{"formula": "amorphous phase of In-Ga-Zn-O with 1:1:4 cation stoichiometry", "case": "O atom (neighbours Ga at 1.84 Å (which has 4 O), Zn at 2.00 Å (4 O), Zn at 2.05 Å (4 O), In at 2.37 Å (4 O); 2.57 Å from the defect) at an O vacancy with one H 3.0 Å away (charge -1; as H on metal; the missing O was bonded to 1 In and 2 Zn; the metals nearest to the vacant site are In at 1.5 Å, Zn at 1.7 Å, Zn at 2.6 Å, Ga at 3.1 Å and Zn at 3.1 Å)", "xc": "LAK ΔSCF on r2SCAN geometries", "remark": "not checked against measurements; a learned potential made the glass; metals trap two of the electrons, and in HSE06 such forms are almost never as stable as charge +1; without the cell's charged background, about 0.2 eV higher per unit of positive charge", "O 1s BE shift vs. mean O BE of the defect-free film [eV]": 0.18}
{"formula": "amorphous InGaZnO4 with 6.9 OH per nm²", "case": "band of the Ga-O stretch of O bonded to Ga and Si (one mode per cell) at the reacting site before the step O-H* + O-SiH2(NEt2)* → (O)2SiH2* + HNEt2 (earlier: SiH2(NEt2)2 binds at O-H and loses NEt2 as HNEt2), 1.2 nm² cell", "xc": "rev-vdW-DF2", "remark": "such values missed their lab check in r2SCAN+rVV10; one small patch, and a learned potential made the glass", "band position (harmonic approximation) [1/cm]": 567}
{"formula": "GeO2/Ge(001) stack", "case": "Ge atom (bonded to 1 O at 1.76 Å and 3 Ge at 2.52 to 2.67 Å; 1.4 Å from the defect's centre; 1.4 Å into the Ge from the interface) at an O vacancy (charge 0; 0.9 Å into the Ge from the interface) in a stack", "xc": "HSE06 ΔSCF", "remark": "atoms' shifts narrowly missed their lab check; one small model of the interface", "ΔBE(Ge 2p) vs. the interior mean of defect-free Ge [eV]": 0.53}
{"formula": "bixbyite Y2O3", "case": "Sb_Y, 6-coordinate Y site, mean Y–O bond length 2.28 Å, spin-only moments 0 μB (charge +2) and 1 μB (charge +1)", "xc": "r2SCAN meta-GGA", "remark": "one charge is never the lowest (negative U); this method missed its lab check", "(+2/+1) charge transition level above the VBM [eV]": 2.86, "(+2/+1) charge transition level below the CBM [eV]": 1.82}
{"formula": "H-terminated Si(100)-(2×1) with one H per dimer atom", "case": "reaction Si-H* + AlMe2Cl → Si-Me* + AlHMeCl (ligand's swap with surface hydrogen), cell area 1.18 nm²", "xc": "HSE06-D3(BJ)//r2SCAN+rVV10", "remark": "not checked against measurements", "ΔE‡ relative to the adsorbed reactants [eV]": 1.07, "ΔE‡ relative to separated reactants [eV]": 0.36, "reverse barrier from the adsorbed products [eV]": 1.00, "largest energy rise from any state to any later state along the reaction coordinate, including product desorption [eV]": 1.07}
{"formula": "amorphous Ga-Zn oxide (Ga:Zn = 1:1)", "case": "Zn atom (bonded to 4 O; 2.40 Å from the defect) at interstitial H (charge -1; as H on metal; nearest metals Zn at 1.6 Å, Ga at 1.8 Å, Zn at 2.4 Å, Ga at 3.0 Å and Zn at 3.1 Å)", "xc": "HSE06 on r2SCAN geometries", "remark": "such values missed their lab check; a learned potential made the glass; usually not the lowest form at this charge", "C_Q(⁶⁷Zn) [MHz]": 32.6}
{"formula": "cation–anion codoped Pca2₁ ZrO2 (Sc on 6.25% of cation sites, H on 3.12% of anion sites)", "case": "zero stress, single Zr30Sc2O62H2 SQS, single domain, axis 1 ∥ long axis, axis 3 ∥ P (fluorite reference)", "xc": "DFT-LDA", "remark": "not checked against measurements", "piezoelectric charge constant d33 [pm/V]": -3.1, "piezoelectric charge constant d31 [pm/V]": -0.5, "piezoelectric charge constant d32 [pm/V]": -2.9, "piezoelectric charge constant d15 [pm/V]": -1.9, "piezoelectric charge constant d24 [pm/V]": 8.4, "effective d33,f of a film clamped by its substrate, along c [pm/V]": -4.32}
{"formula": "V_O near an interface of Al2O3/SiO2/Si(001)", "case": "2.2 Å inside a-SiO2, from interface 3, the second interface of SiO2 with Al2O3, site with 1 Al + 1 Si neighbours", "xc": "TASK", "remark": "one site in one model; the same calculation in HSE06 missed its lab check", "disproportionation energy U_eff for 2 D^q → D^(q+1) + D^(q−1), q = +1 [eV]": -1.10}
{"formula": "bare Cu(110) substrate", "case": "ordered monolayer of the carboxylic acid C13H26O2 (R-COOH → RCOO* + ½ H2, R = dodecyl), 5.58 × 10¹⁴ molecules/cm², 1 per cell", "xc": "rev-vdW-DF2", "remark": "not checked against measurements", "Φ_bare [eV]": 4.72}
{"formula": "O3/NiO(100), clean surface", "case": "adsorbed without dissociation, 0.73/nm²", "xc": "RPBE-D3//r2SCAN+rVV10", "remark": "not checked against measurements; the gap nearly closes, so it's sensitive to the cell and method; no Hubbard U", "adsorption energy (negative if bound) [eV]": -1.82}
{"formula": "H/Si0.5Ge0.5(100)-(2×1) at a coverage of one H on each dimer atom", "case": "etch step H2O2(g) → H2O (near the surface, with no covalent bond to it) + O (on the site's neighbour Ge and a further Ge), with the surface's Ge-Ge parted (the first reaction of H2O2 near the Si-Ge back bond of (*Ge)(*GeH)(*Si)SiH), near the site: one Ge that starts bonded to Si at 2.40, Ge at 2.43, Ge at 2.45 and Ge at 2.45 Å, 1.22 nm² cell", "xc": "r2SCAN+rVV10", "remark": "a structure isn't fully relaxed; one random arrangement of the alloy", "zero-point vibrational energy (ZPVE) contribution to the reaction energy from isolated reactants to product [eV]": -0.03}
{"formula": "gas-phase addition MoO2(acac)2 + NH3 -> Mo(NH2O)(acac)2(OH), where acac is acetylacetonate", "case": "acac: acetylacetonate", "xc": "PW6B95-D3(BJ)//ωB97X-D3(BJ)", "remark": "not checked against measurements; DFT didn't confirm the whole path; part of the path wasn't followed, so the barrier may be higher", "relative enthalpy ΔH of the singlet TS in step 1 of 2 at 298 K (separated reactants as zero) [kJ mol⁻¹]": 237.4}
{"formula": "Ge(001)-(2×1) slab with the remaining surface sites passivated by chlorine", "case": "band of the symmetric Si-H stretch of SiH3 bonded to Ge (one mode per cell) at the reacting site after the step SiH4(g) → SiH3* + H* (at the two atoms of one dimer (bare Ge and bare Ge)), 2.6 nm² surface cell", "xc": "r2SCAN+rVV10", "remark": "not checked against measurements; the product may have lower forms", "IR band intensity per simulation cell (electric field along the surface normal) [km/mol]": 11}
{"formula": "reaction Rh(acac)(cod)* → Rh(CH3C(O)CHC(CH2)O)(cod)* + H* on Rh(111) precovered with 10.2 Si per nm²", "case": "1.57 nm² cell, acac: acetylacetonate, cod: 1,5-cyclooctadiene", "xc": "rev-vdW-DF2", "length of the breaking C-H bond in the transition state [Å]": 1.83, "imaginary frequency of the transition state (magnitude, rigid slab) [1/cm]": 341, "net QTAIM charge on the adsorbate in the transition state [e]": -2.54, "ZPE correction to Ea,fwd [eV]": -0.18}
{"formula": "a Ga dangling bond (backed by three N) near the interface of SiO2 on the polar faces of Al0.25Ga0.75N", "case": "0.6 Å into the Al0.25Ga0.75N from interface 1, the metal face, (0001), of Al0.25Ga0.75N against SiO2, total charge 0, reaction: Ga• + H2 → Ga-H + H", "xc": "r2SCAN meta-GGA", "remark": "one path at one site in one model; not checked against measurements", "reaction energy for infinitely separated reactants and products [eV]": 1.31}
{"formula": "SiHCl3 adsorbed on H-terminated 4H-SiC(0001), with one H on each top Si atom", "case": "adsorbed without dissociation, 1.02/nm²", "xc": "r2SCAN+rVV10", "q_ads (Bader, net) [e]": -0.01, "change in vacuum level on adsorption [eV]": -0.29}